First-principles data

When TiRuCN (Amm2) is calculated with PBEsol, the minimum optical phonon frequency ω_min at the Γ point (imaginary modes negative) is 113.3 cm-1.